Formula, Space group, Case, Functional, Result
CaHgCl2, R-3m, -, r2SCAN, a 4.057 Å; c-axis lattice parameter 27.71 Å; volumetric mass density 3.930 g/cm^3; average nearest-neighbor distance 3.045 Å; minimum distance from Cl to its nearest neighbors 2.739 Å; longest Cl–X distance (X = first-shell neighbor) 2.739 Å
Be2PN3, #36, [001] axis strained uniaxially by -0.75%, HISS, calculated lowest direct bandgap 7.227 eV
Na3RbAg2Bi2, Pm, -, r2SCAN+rVV10, electron effective mass 0.16 m₀
SrCaAu2Ga2, P-3m1, -, BEEF-vdW, density of electronic states g(E) within roughly 0.2 eV on either side of the Fermi level 0.582 states/eV per atom